DFT results

## rhombohedral Rh2O3 [R-3c], neutral O interstitial, 40-atom simulation cell, Rh-rich chemical potentials
rev-vdW-DF2 results
remark: doubtful: it includes the strain energy of another functional's geometry
formation energy E_f: 3.91 eV

## Ga3P2As [I-4m2], neutral As vacancy, 30-atom cell, from the pure elements
DFT-LDA results
formation energy E_f: 3.06 eV

## tetragonal Ba2ZrSnO6 [P4/mmm], neutral O vacancy (next to 2 Sn), 30 atoms per supercell, pure elements as reference
LAK results
remark: doubtful: it includes the strain energy of another functional's geometry
formation energy E_f: 5.26 eV

## Ge [P43212], neutral H interstitial, 24-atom cell, from the pure elements
DFT (PBE) results
formation energy E_f: 0.90 eV

## trigonal Ta2N [P-31m], neutral N vacancy (site 2 of 2), 27-atom simulation cell, Ta-rich chemical potentials
MACE-MPA-0 (machine-learned potential) results
formation energy E_f: 0.51 eV

## GeSi15 [Cm], neutral Si vacancy (site 14 of 15), 48-atom cell, Si-rich
LAK results
remark: doubtful: it includes the strain energy of another functional's geometry
formation energy E_f: 3.16 eV

## cubic Ag3Zn [Pm-3m], neutral Zn-on-Ag antisite defect, 32-atom simulation cell, Ag-rich chemical potentials
DFT (PBEsol) results
formation energy E_f: 0.10 eV

## rhombohedral MgRuN2 [R3m], neutral H in an interstitial position, 28 atoms per supercell, pure elements as reference
DFT (PBE) results
formation energy E_f: -0.46 eV

## trigonal WNb3S7Se [P3m1], neutral S vacancy (site 3 of 7), 36 atoms per supercell, pure elements as reference
PET-OMAD-S (machine-learned potential) results
remark: doubtful: it includes the strain energy of another functional's geometry
formation energy E_f: 2.82 eV

## monoclinic ordered Si0.75Ge0.25O2 [C2], neutral O vacancy (site 2 of 4), 24 atoms per supercell, pure elements as reference
MACE-MPA-0+D3(BJ) (machine-learned potential) results
formation energy E_f: 5.60 eV

## hexagonal Na2Be3S4 [P-6m2], neutral Na vacancy (12-fold site), 27 atoms per supercell, pure elements as reference
DFT (PBEsol) results
formation energy E_f: 2.67 eV

## PaCl5 [C2/c], neutral Cl vacancy (site 1 of 3), 36-atom cell, Pa-rich
r²SCAN+D3(BJ)-ATM results
remark: doubtful: it includes the strain energy of another functional's geometry
formation energy E_f: -0.08 eV

## TiSiO4 [P2], neutral Ti vacancy (site 2 of 2), 36-atom cell, from the pure elements
RPBE results
remark: doubtful: it includes the strain energy of another functional's geometry
formation energy E_f: 16.09 eV

## monoclinic LaYTa2O8 [C2], neutral Ta vacancy (site 2 of 2), 24 atoms per supercell, pure elements as reference
r2SCAN meta-GGA results
remark: doubtful: it includes the strain energy of another functional's geometry
formation energy E_f: 14.24 eV

## tetragonal Ag6InSn [P4/mmm], neutral In-on-Ag antisite defect (next to 8 Ag and 4 In), 32 atoms per supercell, pure elements as reference
DFT (PBE) results
remark: doubtful
formation energy E_f: 0.25 eV

## hexagonal CaCuP [P63/mmc], neutral Cu-on-P antisite defect, 24 atoms per supercell, pure elements as reference
PET-MAD-S 1.6 (machine-learned potential) results
formation energy E_f: 3.43 eV

## orthorhombic TiTaSi4 [Amm2], neutral Ti vacancy, 30 atoms per supercell, pure elements as reference
PET-OMAD-S (machine-learned potential) results
formation energy E_f: 2.54 eV

## SrCu2Ge2 [I4/mmm], neutral Cu vacancy, 25-atom cell, from the pure elements
PET-OMAD-S (machine-learned potential) results
formation energy E_f: 0.85 eV

## monoclinic ordered Ge1.5Si1.5N4 [C2], neutral Si vacancy (site 1 of 2), 28 atoms per supercell, pure elements as reference
PET-OMat-S (machine-learned potential) results
formation energy E_f: 9.86 eV

## orthorhombic Li2SiO3 [Cmc21], neutral Li-on-Si antisite defect, 48 atoms per supercell, pure elements as reference
r2SCAN meta-GGA results
formation energy E_f: 10.33 eV

## trigonal Ga2AlP3 [P3m1], neutral P-on-Ga antisite defect (site 1 of 2), 24 atoms per supercell, pure elements as reference
DFT (PBEsol) results
formation energy E_f: 2.40 eV

## orthorhombic ordered Mg0.375Zn0.625O [Amm2], neutral Zn vacancy (site 3 of 3), 32 atoms per supercell, pure elements as reference
MACE-MPA-0 (machine-learned potential) results
formation energy E_f: 4.47 eV

## orthorhombic ordered Sn0.5Si0.5O2 [Cmmm], neutral Si vacancy, biaxially strained by +2% in the (001) plane (tetragonal {001}), cell of 24 atoms, relative to the elemental phases
DFT (PBEsol) results
formation energy E_f: 13.51 eV

## chalcopyrite MgSiP2, neutral Si vacancy, 32 atoms per supercell, pure elements as reference
PBEsol+D3 results
remark: doubtful: it includes the strain energy of another functional's geometry
formation energy E_f: 4.03 eV